| compound | space group | system | functional | remark | result |
|---|---|---|---|---|---|
| Al6 cluster on H-terminated Si(111) (one H per top Si atom) | - | putative global minimum, unreacted with the surface | r²SCAN+rVV10 | this method missed its lab check; the intact adatom is only metastable; a larger cell may hold a lower, longer shape; rests on an intact structure that is metastable against reacting with the surface; the heaped form may be barely stable, or a saddle | −E_form per atom of the adsorbed cluster, relative to isolated adatoms (positive = stable) 1.38 eV; ΔE for detaching one adatom to infinite separation on the surface 2.45 eV |
| bare 4H-SiC(11-20) | - | reacted HCl (split into Cl (on Si) and H (on C)), coverage 0.93 per nm² | r²SCAN on r²SCAN+rVV10 geometries | other products may be lower | vacuum-level shift upon adsorption (vs. the adsorbate-free surface) 0.10 eV |
| amorphous-Al₂O₃/β-Ga₂O₃(2̄01) stack | - | Ga atom (bonded to 3 O at 1.93 to 2.13 Å; 1.5 Å from the defect's centre; 3.8 Å into the β-Ga2O3 from the interface) at an O vacancy (charge 0; 3.1 Å into the β-Ga2O3 from the interface) in a stack | r²SCAN ΔSCF on HSE06 geometries | atoms' shifts narrowly missed their lab check; one small model of the interface; the glass has partly ordered | total Ga 2p core-level shift referenced to the mean line of defect-free β-Ga₂O₃ -1.00 eV |
| α-cristobalite SiO2(101) with 4.9 single silanols per nm² | - | band of the Ru-O stretch of OH bonded to Ru (mixed with the Ru-O stretch of O bonded to Ru and Si; one mode per cell) at the reacting site after the step O-Ru(C5H5)* + H2O + H2O → O-Ru(OH)* + CpH + H2O (earlier: RuCp2 binds at O-H and loses Cp as CpH), 1.6 nm² cell | PBEsol | such values missed their lab check in r2SCAN+rVV10; the product may have lower forms; less sure, as it couples to atoms that were held | wave number (harmonic) 612 cm^-1 |
| amorphous In-Ga-Zn-O (In:Ga:Zn = 3:2:1) | - | O atom (neighbours In at 2.03 Å (which has 7 O), In at 2.07 Å (6 O), In at 2.07 Å (6 O)), pristine, quenched model 4, 1 eV broadening, energies calibrated against the measured ZnO peak | r²SCAN with half a core hole | not checked against measurements; a learned potential made the glass | O K-edge absorption cross section at the 1st of 3 peaks 1.07 Mb; O K-edge absorption cross section at the 2nd of 3 peaks 1.10 Mb; photoabsorption cross-section σ at the 3rd of 3 O K-edge peaks 0.45 Mb |
| aluminum phosphide | F4̄3m, #216 | Zn_Al at the P core of the 30° Shockley partial dislocation, Burgers vector 1/6⟨112⟩, line along ⟨110⟩, glide plane (111), core structure: glide set, with its core atoms paired along the line, one defect per 15.5 Å of line | HSE06 on r²SCAN geometries | the same calculation in r2SCAN missed its lab check in Si; includes the potential of a charged line, which depends on the cell | segregation energy to the dislocation for charge state -1, sign chosen so that positive means attraction 0.46 eV |
| PH₃ on Ge(111) terminated by one Cl atom per surface Ge atom | - | 0.80 intact molecules per nm² | r²SCAN+rVV10 | - | net atoms-in-molecules (Bader) charge on the adsorbate 0.01 e; change in vacuum level on adsorption 0.00 eV |
| m-zirconium dioxide | - | nitrogen in an interstitial position (Nᵢ), M_tot = 1 μ_B at q = 0, M_tot = 0 μ_B at q = -1, metastable state at q = 0 | DD-r²SCAN | one charge is never the lowest (negative U); the host also self-traps holes; such values missed their lab check | vertical optical emission energy, defect to valence band, charge -1 before capture 1.34 eV; E_opt (vertical), hole photoionization to the valence band from charge 0 4.47 eV |
| In in place of one N atom in the top plane of the TiN(100) surface | - | In relaxes off the site | BEEF-vdW on rescaled rev-vdW-DF2 geometries | the same calculation in rev-vdW-DF2 missed its lab check on pure metals; run without spin, though it may be magnetic; reference state: run without spin, though it may be magnetic | energy of segregation from the corresponding site 4.3 Å deep to this site (negative if favorable) -8.31 eV |
| NbAl3 | I4/mmm | La migration by the vacancy mechanism, on Al's site, paired with a vacancy of Al | PBEsol on r²SCAN geometries | not checked against measurements | vacancy–solute binding energy, positive for attraction 1.21 eV |
| SiH₃CH₃* splitting into CH₃* and SiH₃* on the (111) facet of C54-TiSi₂, Si-terminated, with 4.4 CH₃CH(CH₃)O per nm² preadsorbed | - | surface cell area 1.36 nm² | r²SCAN+rVV10//rev-vdW-DF2 | the same calculation in rev-vdW-DF2 missed its lab check on clean surfaces' barriers; the layer has a lower arrangement that the search missed; the surface itself rearranges; counts from the reactant's rearranged layer; the top may be too high, as its layer is in a higher form than the reactant's; the search may have missed a lower arrangement of the layer; it binds differently on the clean surface | transition-state destabilisation relative to the clean surface, both energies referenced to the gas (positive = less stable) 1.46 eV |
| (2×2) phase of fcc-site O on Ir(111) at 1/4 ML coverage | - | surface Ir atom (bonded to O and 9 Ir, and to Br of the adsorbate; 1.1 Å below the adsorbate-free surface's top heavy atom) beside intact adsorbed SiBr4, surface coverage 0.98 nm⁻² | r²SCAN ΔSCF on r²SCAN+rVV10 geometries | its lab check passed, but had no case like this; at best metastable, as a reacted form is lower | Ir 4f7/2 core-level binding energy relative to E_F (calibrated against one experimental peak) 60.75 eV; Ir 4f7/2 BE shift from the substrate signal -0.05 eV; initial-state contribution to the Ir 4f7/2 core-level shift relative to the substrate peak -0.08 eV; Ir 4f7/2 XPS shift due to final-state effects, measured from the substrate's own peak 0.03 eV |
| addition channel of the gas-phase CrO₂Cl₂ + N₂H₄ reaction leading to CrO(NH₂NH)(OH)Cl₂ | - | - | r²SCAN-D4 on a saddle from the learned potential OrbMol-v2 | not checked against measurements; DFT didn't confirm this saddle | singlet TS electronic energy with respect to the isolated reactants 50.3 kJ/mol |
| Hf₀.₅Zr₀.₅O₂:(Si,Ce) in the polar Pca2₁ phase, on 3.12% and 3.12% of cation sites respectively | - | zero external stress, random alloy modelled by one Hf₁₅Zr₁₅SiCeO₆₄ SQS | LDA | - | direction-averaged clamped-strain static permittivity 23.4; static k value along the long a-axis at fixed strain 20.6; b-axis static k value at fixed strain 25.0; static relative permittivity ε_r along the polar c-axis at constant strain 24.5 |
| Ti impurity at the Σ5 (210)[001] symmetric tilt grain boundary in face-centered cubic Al | - | A = 0.89 nm² per solute | PBEsol | only its sign in r2SCAN was checked against measurements; may depend on the cell's size | Rice-Wang embrittlement energy per solute atom, signed negative for embrittlers and positive for cohesion enhancers, solute at its lowest-energy site on either fracture surface 0.23 eV |
| the reaction Al(CH3CH(CH2)CH3)(hfac)* → Al(CH3CH(CH2)CH3)* + hfac* on Al/Cu-terminated η2-CuAl(001) (axes b < c < a) | - | hfac: hexafluoroacetylacetonate | RPBE//rev-vdW-DF2 | a lower path, on which other bonds change too, may exist; further bonds break past the saddle | reaction barrier measured from the adsorbed reactant 1.63 eV |
| gallium arsenide | F4̄3m, #216 | ordered alloy with Sb substituting for 1 of 8 As atoms, F4̄3m Ga₈As₇Sb cell, zero net charge, [111] tensile loading, transverse and shear stresses relaxed | r2SCAN | - | transverse strain ε_⊥ orthogonal to [11̄0] and the load under an applied tensile strain of 1% -0.2 %; transverse strain ε_⊥ orthogonal to [11̄0] and the load under an applied tensile strain of 2.5% -0.4 %; transverse strain ε_⊥ orthogonal to [11̄0] and the load under an applied tensile strain of 5% -0.7 %; transverse strain ε_⊥ orthogonal to [11̄0] and the load under an applied tensile strain of 7.5% -1.0 %; transverse strain ε_⊥ orthogonal to [11̄0] and the load under an applied tensile strain of 10% -1.2 %; transverse strain ε_⊥ orthogonal to [11̄0] and the load under an applied tensile strain of 12.5% -1.3 % |
| rhombohedral Sb2Te3 | R-3m | Ag on Sb's site | HSE06 | - | shortest Ag–Te separation, defect charge -2 2.85 Å; distance of the Ag atom from the lattice site, charge -2 0.34 Å |
| elementary reaction SiH₃CH₃* → SiH₂CH₃* + H* on Si-terminated MoSi₂(112) (tetragonal phase) at a preadsorbed Si coverage of 16.9 nm⁻² | - | surface cell area 1.24 nm² | harmonic transition-state theory on optB88-vdW//rev-vdW-DF2 | the same calculation in rev-vdW-DF2 missed its lab check on clean surfaces' barriers; the surface itself rearranges; the layer rearranges into a lower form than its reference; the layer has a lower arrangement that the search missed; counts from the reactant's rearranged layer | log10 of the rate constant of the forward reaction in s⁻¹ at 200 °C 8.7; log10 of the rate constant of the forward reaction in s⁻¹ at 300 °C 9.3; log10 of the rate constant of the forward reaction in s⁻¹ at 400 °C 9.6 |
| bare W(110) surface | - | band of the antisymmetric W-O stretch of O bonded to three W (2 modes per cell) at the reacting site after the step MoO2Cl2 → MoOCl2* + O*, cell area 1.1 nm² | r²SCAN+rVV10 | such values missed their lab check in r2SCAN+rVV10; the product may have lower forms | intensity-weighted harmonic frequency ΣI_iω_i/ΣI_i 383 cm^-1 |
| Cu(CH3N(CH3)CH2C(CH3)O) adsorbed on Al/Cu-terminated θ-CuAl2(101) | - | - | RPBE//rev-vdW-DF2 | the same calculation in rev-vdW-DF2 missed its lab check | formation energy relative to Cu(s), CH₄(g), H₂O(g), NH₃(g) and H₂(g) 6.00 eV |
| Mo₃Al | Pm3̄n, #223 | substitutional manganese impurity at the molybdenum site (Mn_Mo) | r2SCAN | not checked against measurements | dissolution energy of Mn with elemental bulk Mn and Mo as reference states 0.69 eV |
| amorphous Ga-Zn oxide (Ga:Zn = 5:1) | - | O atom (bonded to 3 Ga; 2.81 Å from the defect) at an O vacancy (charge 0; the missing O was bonded to 3 Ga; nearest metals Ga at 1.4 Å, Ga at 1.6 Å, Ga at 2.6 Å, Ga at 3.3 Å and Ga at 3.3 Å) | LAK on r²SCAN geometries | such values missed their lab check; a learned potential made the glass; includes a lasting rearrangement of the glass | NQCC C_Q for ¹⁷O 5.57 MHz |
| ordered Mg₀.₂₅Zn₀.₇₅Se | P4̄3m, #215 | platinum in an interstitial position (Ptᵢ), atomically ordered alloy | DD-RSH-CAM | - | shortest Pt–Se separation, defect charge +2 2.56 Å; shortest Pt–Se separation, defect charge +1 2.34 Å; shortest Pt–Zn separation, defect charge 0 2.36 Å |